Relaxed structures from a DFT study of SiC (F-43m); in hydrostatic tension

They can include metastable forms, forms that only their symmetry keeps from distorting, and reference structures, such as a clean host or a free molecule. Many lattices were held, and may come from another functional.

The crystal (SiC), relaxed in r2SCAN with its hydrostatic tensile strain held at 0.8%:
{"group": "F-43m", "cell": {"a": 4.39}, "sites": [["C", "4d", 0.25, 0.25, 0.75], ["Si", "4a", 0, 0, 0]]}

The crystal (SiC), relaxed in r2SCAN with its hydrostatic tensile strain held at 2%:
{"group": "F-43m", "cell": {"a": 4.442}, "sites": [["C", "4d", 0.25, 0.25, 0.75], ["Si", "4a", 0, 0, 0]]}

The crystal (SiC), relaxed in r2SCAN with its hydrostatic tensile strain held at 4%:
{"group": "F-43m", "cell": {"a": 4.529}, "sites": [["C", "4d", 0.25, 0.25, 0.75], ["Si", "4a", 0, 0, 0]]}

The crystal (SiC), relaxed in r2SCAN with its hydrostatic tensile strain held at 6%:
{"group": "F-43m", "cell": {"a": 4.616}, "sites": [["C", "4d", 0.25, 0.25, 0.75], ["Si", "4a", 0, 0, 0]]}

The crystal (SiC), relaxed in r2SCAN with its hydrostatic tensile strain held at 8%:
{"group": "F-43m", "cell": {"a": 4.703}, "sites": [["C", "4d", 0.25, 0.25, 0.75], ["Si", "4a", 0, 0, 0]]}

The crystal (SiC), relaxed in r2SCAN with its hydrostatic tensile strain held at 10%:
{"group": "F-43m", "cell": {"a": 4.79}, "sites": [["C", "4d", 0.25, 0.25, 0.75], ["Si", "4a", 0, 0, 0]]}

The crystal (SiC), relaxed in r2SCAN with its hydrostatic tensile strain held at 12%:
{"group": "F-43m", "cell": {"a": 4.877}, "sites": [["C", "4d", 0.25, 0.25, 0.75], ["Si", "4a", 0, 0, 0]]}

The crystal (SiC), relaxed in r2SCAN with its hydrostatic tensile strain held at 14%:
{"group": "F-43m", "cell": {"a": 4.965}, "sites": [["C", "4d", 0.25, 0.25, 0.75], ["Si", "4a", 0, 0, 0]]}

The crystal (SiC), relaxed in r2SCAN with its hydrostatic tensile strain held at 16%:
{"group": "F-43m", "cell": {"a": 5.052}, "sites": [["C", "4d", 0.25, 0.25, 0.75], ["Si", "4a", 0, 0, 0]]}

The crystal (SiC), relaxed in r2SCAN with its hydrostatic tensile strain held at 18%:
{"group": "F-43m", "cell": {"a": 5.139}, "sites": [["C", "4d", 0.25, 0.25, 0.75], ["Si", "4a", 0, 0, 0]]}

The crystal (SiC), relaxed in r2SCAN with its hydrostatic tensile strain held at 20%:
{"group": "F-43m", "cell": {"a": 5.226}, "sites": [["C", "4d", 0.25, 0.25, 0.75], ["Si", "4a", 0, 0, 0]]}

The crystal (SiC), relaxed in PBEsol with its hydrostatic tensile strain held at 0.8%:
{"group": "F-43m", "cell": {"a": 4.394}, "sites": [["C", "4d", 0.25, 0.25, 0.75], ["Si", "4a", 0, 0, 0]]}

The crystal (SiC), relaxed in PBEsol with its hydrostatic tensile strain held at 2%:
{"group": "F-43m", "cell": {"a": 4.447}, "sites": [["C", "4d", 0.25, 0.25, 0.75], ["Si", "4a", 0, 0, 0]]}

The crystal (SiC), relaxed in PBEsol with its hydrostatic tensile strain held at 4%:
{"group": "F-43m", "cell": {"a": 4.534}, "sites": [["C", "4d", 0.25, 0.25, 0.75], ["Si", "4a", 0, 0, 0]]}

The crystal (SiC), relaxed in PBEsol with its hydrostatic tensile strain held at 6%:
{"group": "F-43m", "cell": {"a": 4.621}, "sites": [["C", "4d", 0.25, 0.25, 0.75], ["Si", "4a", 0, 0, 0]]}

The crystal (SiC), relaxed in PBEsol with its hydrostatic tensile strain held at 8%:
{"group": "F-43m", "cell": {"a": 4.708}, "sites": [["C", "4d", 0.25, 0.25, 0.75], ["Si", "4a", 0, 0, 0]]}

The crystal (SiC), relaxed in PBEsol with its hydrostatic tensile strain held at 10%:
{"group": "F-43m", "cell": {"a": 4.795}, "sites": [["C", "4d", 0.25, 0.25, 0.75], ["Si", "4a", 0, 0, 0]]}

The crystal (SiC), relaxed in PBEsol with its hydrostatic tensile strain held at 12%:
{"group": "F-43m", "cell": {"a": 4.883}, "sites": [["C", "4d", 0.25, 0.25, 0.75], ["Si", "4a", 0, 0, 0]]}

The crystal (SiC), relaxed in PBEsol with its hydrostatic tensile strain held at 14%:
{"group": "F-43m", "cell": {"a": 4.97}, "sites": [["C", "4d", 0.25, 0.25, 0.75], ["Si", "4a", 0, 0, 0]]}

The crystal (SiC), relaxed in PBEsol with its hydrostatic tensile strain held at 16%:
{"group": "F-43m", "cell": {"a": 5.057}, "sites": [["C", "4d", 0.25, 0.25, 0.75], ["Si", "4a", 0, 0, 0]]}

The crystal (SiC), relaxed in PBEsol with its hydrostatic tensile strain held at 18%:
{"group": "F-43m", "cell": {"a": 5.144}, "sites": [["C", "4d", 0.25, 0.25, 0.75], ["Si", "4a", 0, 0, 0]]}

The crystal (SiC), relaxed in PBEsol with its hydrostatic tensile strain held at 20%:
{"group": "F-43m", "cell": {"a": 5.231}, "sites": [["C", "4d", 0.25, 0.25, 0.75], ["Si", "4a", 0, 0, 0]]}

The crystal (SiC), relaxed in RPBE with its hydrostatic tensile strain held at 0.8%:
{"group": "F-43m", "cell": {"a": 4.434}, "sites": [["C", "4d", 0.25, 0.25, 0.75], ["Si", "4a", 0, 0, 0]]}

The crystal (SiC), relaxed in RPBE with its hydrostatic tensile strain held at 2%:
{"group": "F-43m", "cell": {"a": 4.487}, "sites": [["C", "4d", 0.25, 0.25, 0.75], ["Si", "4a", 0, 0, 0]]}

The crystal (SiC), relaxed in RPBE with its hydrostatic tensile strain held at 4%:
{"group": "F-43m", "cell": {"a": 4.575}, "sites": [["C", "4d", 0.25, 0.25, 0.75], ["Si", "4a", 0, 0, 0]]}

The crystal (SiC), relaxed in RPBE with its hydrostatic tensile strain held at 6%:
{"group": "F-43m", "cell": {"a": 4.663}, "sites": [["C", "4d", 0.25, 0.25, 0.75], ["Si", "4a", 0, 0, 0]]}

The crystal (SiC), relaxed in RPBE with its hydrostatic tensile strain held at 8%:
{"group": "F-43m", "cell": {"a": 4.751}, "sites": [["C", "4d", 0.25, 0.25, 0.75], ["Si", "4a", 0, 0, 0]]}

The crystal (SiC), relaxed in RPBE with its hydrostatic tensile strain held at 10%:
{"group": "F-43m", "cell": {"a": 4.839}, "sites": [["C", "4d", 0.25, 0.25, 0.75], ["Si", "4a", 0, 0, 0]]}

The crystal (SiC), relaxed in RPBE with its hydrostatic tensile strain held at 12%:
{"group": "F-43m", "cell": {"a": 4.927}, "sites": [["C", "4d", 0.25, 0.25, 0.75], ["Si", "4a", 0, 0, 0]]}

The crystal (SiC), relaxed in RPBE with its hydrostatic tensile strain held at 14%:
{"group": "F-43m", "cell": {"a": 5.015}, "sites": [["C", "4d", 0.25, 0.25, 0.75], ["Si", "4a", 0, 0, 0]]}

The crystal (SiC), relaxed in RPBE with its hydrostatic tensile strain held at 16%:
{"group": "F-43m", "cell": {"a": 5.102}, "sites": [["C", "4d", 0.25, 0.25, 0.75], ["Si", "4a", 0, 0, 0]]}

The crystal (SiC), relaxed in RPBE with its hydrostatic tensile strain held at 18%:
{"group": "F-43m", "cell": {"a": 5.19}, "sites": [["C", "4d", 0.25, 0.25, 0.75], ["Si", "4a", 0, 0, 0]]}

The crystal (SiC), relaxed in RPBE with its hydrostatic tensile strain held at 20%:
{"group": "F-43m", "cell": {"a": 5.278}, "sites": [["C", "4d", 0.25, 0.25, 0.75], ["Si", "4a", 0, 0, 0]]}
